DFT results

r²SCAN+rVV10 run on one Rh atom on free-standing graphene bearing a double vacancy with 4 rim substitutions alternating between N and O, at the transition state for passing through (remark: the spin state depends on the k-mesh) finished: Hirshfeld moment of Rh = 1.41 μB, net spin moment = 1.86 μB